Task: estimate the HSE result for a substitutional In atom neighboring Co at an interstitial site in diamond cubic elemental silicon (charge 0, spin 1, about C3v symmetry, nucleus: Co with 9 Si at 2.46 to 2.80 Å and 1 In at 2.57 Å, part of the defect and with the most spin) (remark: transition-metal guests' couplings missed their lab check; the orbital term is left out, and may be large).
Answer: one-third of the trace of the ⁵⁹Co hyperfine tensor -128 MHz and axial part (A_∥ − A_iso)/2 of the ⁵⁹Co hyperfine coupling 9.14 MHz